Computed values

We ran HSE06 on a Rh interstitial defect in 4H-carborundum (P63mc) (4H polytype, charge +2, spin 1/2, about Cs symmetry, nucleus: C with 4 Si at 1.88 to 1.99 Å and 1 Rh at 2.32 Å, 2.32 Å from the atom with the most spin) and found that its smallest-magnitude principal component of the carbon-13 HFC tensor is 50.0 MHz, its principal ¹³C hyperfine coupling constant of intermediate magnitude is 51.1 MHz, its ¹³C hyperfine tensor eigenvalue with the largest absolute value is 83.6 MHz and its core contribution to A_iso(¹³C) is -11.0 MHz.
When the complex formed by a substitutional Be dopant and a substitutional Sn dopant in carbon (Fd-3m) (charge -1, spin 1/2, about C3v symmetry, nucleus: C with 4 C at 1.54 to 1.57 Å, 2.4 Å from the atom with the most spin, mean of 3 alike) is calculated with HSE06, the smallest-magnitude principal component of the carbon-13 HFC tensor is 19.2 MHz, the principal ¹³C hyperfine coupling constant of intermediate magnitude is 19.4 MHz, the ¹³C hyperfine tensor eigenvalue with the largest absolute value is 21.7 MHz and the core contribution to A_iso(¹³C) is -0.20 MHz.